Calculated properties

We ran r2SCAN+rVV10 on a t-HfO<sub>2</sub> (112) slab in vacuum (P42/nmc, 10 cation layers) (orientation given in the axes of a 3.6 × 3.6 × 5.2 Å cell, both faces clean) (remark: not checked against measurements; it may have no barrier to the lower form; only metastable) and found that its CN_eff (cation layer 2 from the surface, two-face average) is 5.9.